We ran r²SCAN on Ti11Rh4Zn9 in Cmmm and found that its plasma frequency ω_p is 1.89 eV, its root mean square (RMS) electron velocity on the Fermi surface is 2.03 ×10⁵ m/s, its ρ_0 × λ is 32.0 ×10⁻¹⁶ Ω m², its minimum plasma frequency is 1.23 eV, its largest principal plasma frequency is 2.38 eV and its resistivity scaling figure of merit ρλ for the best axis is 22.7 ×10⁻¹⁶ Ω m².

When Ba8IrAu2 in C2/m is calculated with r²SCAN, the plasma frequency ω_p is 1.93 eV, the root mean square (RMS) electron velocity on the Fermi surface is 3.38 ×10⁵ m/s, the ρ_0 × λ is 48.2 ×10⁻¹⁶ Ω m², the minimum plasma frequency is 1.78 eV, the largest principal plasma frequency is 2.13 eV and the resistivity scaling figure of merit ρλ for the best axis is 38.6 ×10⁻¹⁶ Ω m².

When Ni5Pt6 in #10 is calculated with r²SCAN, the plasma frequency ω_p is 5.42 eV, the root mean square (RMS) electron velocity on the Fermi surface is 4.21 ×10⁵ m/s, the ρ_0 × λ is 8.83 ×10⁻¹⁶ Ω m², the minimum plasma frequency is 4.46 eV, the largest principal plasma frequency is 5.88 eV and the resistivity scaling figure of merit ρλ for the best axis is 7.34 ×10⁻¹⁶ Ω m².

We ran r²SCAN on Ca3Ag3P in Cmcm and found that its plasma frequency ω_p is 2.91 eV, its root mean square (RMS) electron velocity on the Fermi surface is 5.03 ×10⁵ m/s, its ρ_0 × λ is 33.1 ×10⁻¹⁶ Ω m², its minimum plasma frequency is 1.03 eV, its largest principal plasma frequency is 3.99 eV and its resistivity scaling figure of merit ρλ for the best axis is 19.0 ×10⁻¹⁶ Ω m².

We ran r²SCAN on YZrAu4Zn2 in #123 and found that its plasma frequency ω_p is 5.53 eV, its root mean square (RMS) electron velocity on the Fermi surface is 6.65 ×10⁵ m/s, its ρ_0 × λ is 11.6 ×10⁻¹⁶ Ω m², its minimum plasma frequency is 5.49 eV, its largest principal plasma frequency is 5.61 eV and its resistivity scaling figure of merit ρλ for the best axis is 11.4 ×10⁻¹⁶ Ω m².

When Cu4Au2Al in #139 is calculated with r²SCAN, the plasma frequency ω_p is 6.26 eV, the root mean square (RMS) electron velocity on the Fermi surface is 8.89 ×10⁵ m/s, the ρ_0 × λ is 11.7 ×10⁻¹⁶ Ω m², the minimum plasma frequency is 5.90 eV, the largest principal plasma frequency is 6.43 eV and the resistivity scaling figure of merit ρλ for the best axis is 11.3 ×10⁻¹⁶ Ω m².

When W4Mo3Cr in P4/mmm is calculated with r²SCAN, the plasma frequency ω_p is 5.96 eV, the root mean square (RMS) electron velocity on the Fermi surface is 6.14 ×10⁵ m/s, the ρ_0 × λ is 9.27 ×10⁻¹⁶ Ω m², the minimum plasma frequency is 5.53 eV, the largest principal plasma frequency is 6.17 eV and the resistivity scaling figure of merit ρλ for the best axis is 8.79 ×10⁻¹⁶ Ω m².

We ran r²SCAN on CuMn5S8 in #216 and found that its plasma frequency ω_p is 2.08 eV, its root mean square (RMS) electron velocity on the Fermi surface is 2.63 ×10⁵ m/s, its ρ_0 × λ is 34.1 ×10⁻¹⁶ Ω m² and its degree of spin polarization of the current is 100 %.

We ran r²SCAN on ZrTi5Fe6 in #65 and found that its plasma frequency ω_p is 3.37 eV, its root mean square (RMS) electron velocity on the Fermi surface is 5.29 ×10⁵ m/s, its ρ_0 × λ is 24.1 ×10⁻¹⁶ Ω m², its minimum plasma frequency is 3.12 eV, its largest principal plasma frequency is 3.52 eV and its resistivity scaling figure of merit ρλ for the best axis is 22.3 ×10⁻¹⁶ Ω m².

We ran r²SCAN on MoFeIr2 in #139 and found that its plasma frequency ω_p is 5.96 eV, its root mean square (RMS) electron velocity on the Fermi surface is 5.64 ×10⁵ m/s, its ρ_0 × λ is 8.37 ×10⁻¹⁶ Ω m², its minimum plasma frequency is 5.83 eV, its largest principal plasma frequency is 6.03 eV and its resistivity scaling figure of merit ρλ for the best axis is 8.12 ×10⁻¹⁶ Ω m².

We ran r²SCAN on LaRhBi in #189 and found that its plasma frequency ω_p is 1.63 eV, its root mean square (RMS) electron velocity on the Fermi surface is 2.34 ×10⁵ m/s, its ρ_0 × λ is 46.6 ×10⁻¹⁶ Ω m², its minimum plasma frequency is 1.46 eV, its largest principal plasma frequency is 1.93 eV and its resistivity scaling figure of merit ρλ for the best axis is 29.8 ×10⁻¹⁶ Ω m².

When Sc4TiAu5 in P4/mmm is calculated with r²SCAN, the plasma frequency ω_p is 5.21 eV, the root mean square (RMS) electron velocity on the Fermi surface is 5.71 ×10⁵ m/s, the ρ_0 × λ is 10.9 ×10⁻¹⁶ Ω m², the minimum plasma frequency is 5.00 eV, the largest principal plasma frequency is 5.31 eV and the resistivity scaling figure of merit ρλ for the best axis is 10.4 ×10⁻¹⁶ Ω m².